Calculations on the (100) surface plane of cubic PoO2 (space group #225) with r2SCAN meta-GGA (remark: perhaps lowered by a distortion) yield a surface formation energy of 0.7 J/m^2. Calculations on monoclinic Fe2VSe3 (iron vanadium selenide) (space group #11) with r2SCAN meta-GGA yield a formation energy per atom of -0.6 eV atom⁻¹. With r2SCAN+rVV10, we obtain for Hg4SiS6 (space group Cc) a crystallographic density D_x of 6.65 g/cm^3, an E_hull (compound itself excluded from the hull) of 8 meV/atom and a cohesive energy E_c of 2.76 eV atom⁻¹. When Hg4SiS6 (Cc) is measured, the density is 6.67 g/cm³ (monoclinic). With r2SCAN meta-GGA, we obtain for the (11-2) surface plane of monoclinic In3AsS3 (space group #8) a surface formation energy of 0.5 J/m^2. Calculations on a neutral missing oxygen atom in orthorhombic YMoO3 (yttrium molybdenum oxide) (space group #62) with r2SCAN+U yield a total magnetic moment difference (cell with one vacancy minus perfect cell) of 0.00 μ_B. Calculations on NaGaO2 (space group Pna21) (start: r²SCAN) with G0W0@r2SCAN yield a minimum direct G0W0 band gap (r2SCAN starting point) of 5.79 eV and a minimum direct gap minus fundamental gap from G0W0 on top of r2SCAN of 0.00 eV. With r2SCAN meta-GGA, we obtain for the (11-21) surface plane of hexagonal LaMgPd intermetallic (space group #189) a surface formation energy of 0.9 J/m^2. Calculations on the (110) surface of Re2FeSn (space group F-43m) with r2SCAN meta-GGA yield an electron work function of 4.5 eV. With the study of a defect (r2SCAN, against HSE06's band edges), we obtain for gallium in an interstitial position in tetragonal Ag2MgGeO4 (space group #82) a defect formation energy E_f (E_F at midgap, most favorable chemical potentials) of 4.32 eV and an interstitial formation energy at mid-gap (elemental reference) of -0.64 eV. With r2SCAN meta-GGA, we obtain for monoclinic HfSn9O20 (hafnium tin oxide) (space group #12) a bulk modulus of 209 GPa. Calculations on triclinic SrZn7Si8Sb4As12 (space group #1) (without spin polarization) with r2SCANh yield a formation energy per atom of -0.2 eV atom⁻¹. With HSE06 hybrid DFT, we obtain for CaMgTi2O6 (space group R3) a formation energy per atom of -3.2 eV atom⁻¹.